optB88-vdW predicts that GaNbZr(1 0 0) (space group P4/nmm) (d_slab = 5.7 Å) has a N(E) within ~0.2 eV of E_F of 1.185 states/eV per atom. PBEsol gives La4Mg5Ca (space group P4/mmm) a N(E) within ~0.2 eV of E_F of 0.959 states/eV per atom, a G_H of 20.64 GPa, a Hill Young's modulus E_H of 51.40 GPa, an elastic constant C11 of 45.35 GPa, an elastic constant C12 of 30.14 GPa and an elastic constant C13 of 26.16 GPa. r2SCAN gives InSrP(1 0 0) (space group Pnma) (d_slab = 7.4 Å) a N(E) within ~0.2 eV of E_F of 0.363 states/eV per atom. HSE06 predicts that Al4CuAg (space group P3m1) (remark: doubtful) has a N(E) within ~0.2 eV of E_F of 0.276 states/eV per atom.